DFT (PBEsol) run on Mn3PtAs (P-4m2) finished: near-Fermi-level density of states (DOS, window half-width ≈ 0.4 eV) = 0.765 states/eV per atom, maximum spin magnetic moment on a single atom = 3.281 μB
r2SCAN meta-GGA run on MnP2 (P6/mmm) (remark: not the ground state) finished: near-Fermi-level density of states (DOS, window half-width ≈ 0.4 eV) = 0.576 states/eV per atom, highest phonon frequency at q = 0 for the cell used in the calculation = 194.4 cm⁻¹, maximum spin magnetic moment on a single atom = 4.174 μB
LDA+SOC run on Ge2SSeTe2 (P3m1) finished: near-Fermi-level density of states (DOS, window half-width ≈ 0.4 eV) = 0.517 states/eV per atom
optB88-vdW run on NiRuY2 (P4/mmm) finished: near-Fermi-level density of states (DOS, window half-width ≈ 0.4 eV) = 0.483 states/eV per atom
DFT-LDA run on CoO (Cmc21) finished: near-Fermi-level density of states (DOS, window half-width ≈ 0.4 eV) = 0.965 states/eV per atom, maximum spin magnetic moment on a single atom = 2.043 μB [lab value: CoO (NaCl type): ordered moment = 3.8 μB (for Co, low temperature, type 2 structure, moment 11.5 deg from [001], neutron diffraction)]
vdW-DF-cx run on Mg6Ni3RhCo2 (Immm), +2% equibiaxial strain in (001) finished: near-Fermi-level density of states (DOS, window half-width ≈ 0.4 eV) = 0.943 states/eV per atom, energy difference ΔE with respect to the unstrained lattice = 6.707 meV/atom, average in-plane normal stress (+ tensile, − compressive) = 3.885 GPa
DFT (PBEsol) run on In2Ge2ScGaSe6 (C2) finished: near-Fermi-level density of states (DOS, window half-width ≈ 0.4 eV) = 0.278 states/eV per atom
DFT-LDA run on V3Mn2Pd (P4/mmm) finished: near-Fermi-level density of states (DOS, window half-width ≈ 0.4 eV) = 0.809 states/eV per atom
GAM run on Ga2PN (P4/mmm) finished: near-Fermi-level density of states (DOS, window half-width ≈ 0.4 eV) = 0.424 states/eV per atom
WC run on AlB2-type TaB2 (P6/mmm) finished: near-Fermi-level density of states (DOS, window half-width ≈ 0.4 eV) = 0.333 states/eV per atom
optB86b-vdW run on Ta4Ti2ZrHfGe4 (Amm2), at 16 GPa finished: near-Fermi-level density of states (DOS, window half-width ≈ 0.4 eV) = 0.525 states/eV per atom
WC run on Ti5SiMo2Ru4 (I4/mmm) finished: near-Fermi-level density of states (DOS, window half-width ≈ 0.4 eV) = 0.657 states/eV per atom